Computed values

formula, space group, system, method, remark, result
AlNaS₂, No. 166, with the lattice vectors of AgAlS₂, r²SCAN, -, minimum optical phonon frequency ω_min at the Γ point (imaginary modes negative) -156.2 cm-1; average electronic part of the relative permittivity 4.742; orientationally averaged refractive index in the long-wavelength limit 2.178; birefringence n∥ − n⊥ relative to the optic axis -0.192
KRbLaSbSe4, P2/m, -, r²SCAN, -, V/N 32.0 Å3/atom
Nb₄W, No. 12, -, HSE03, -, mean density of states in a window of roughly ±0.2 eV centred on EF 1.006 states/eV per atom
ZnGePAs, R3m, -, PET-OMat-S (machine-learned potential), without LO-TO splitting, ω_max(Γ) 356 cm-1
InCaSrNaBr₆, No. 146, -, MACE-MPA-0 (machine-learned potential), -, bulk modulus 19 GPa
Hg₄S₂SeTe, No. 8, -, r²SCAN+D4+SOC, -, V/N 28.4 Å3/atom
TaCuN₂, No. 166, -, GGA-PBEsol, doubtful: the gap is so narrow that the bands may be inverted, effective mass of electrons 0.24 m0
CuTlTe2, I-42d, -, PET-MAD-S 1.6 (machine-learned potential), -, polycrystalline shear modulus in the Voigt-Reuss-Hill approximation 18.23 GPa; Hill-averaged Young's modulus 48.23 GPa; elastic tensor component C11 59.10 GPa; elastic tensor component C12 38.46 GPa; elastic tensor component C13 38.70 GPa; elastic tensor component C33 58.73 GPa
PoCl, C2/m, +1.5% biaxial strain in the (001) plane, HISS, -, calculated minimum direct energy gap 1.242 eV
NbGdO₄, No. 141, with the lattice vectors of GdVO₄, SevenNet-l3i5 (machine-learned potential), without LO-TO splitting, ω_max(Γ) 934 cm-1
PdIr₃, No. 166, -, HSE06, -, calculated bandgap 0.00 eV
MoHgSr₂O₆, No. 87, -, SevenNet-0 (machine-learned potential), -, V/N 14.5 Å3/atom
In₂AuSrGe, No. 107, -, r²SCAN+SOC, -, E_f -0.57 eV atom⁻¹
Sc₃Te₂Se, No. 164, "-4.5% uniaxial deformation along [0001], cell otherwise fixed", MACE-MPA-0 (machine-learned potential), -, total energy per atom referenced to zero strain 14.41 meV/atom; uniaxial tensile stress (negative in compression) -4.453 GPa
GaCu₄Zr, No. 216, -, HSE06, -, E_f -0.13 eV atom⁻¹
CaS₂, No. 15, -, LDA, -, E_f -1.55 eV atom⁻¹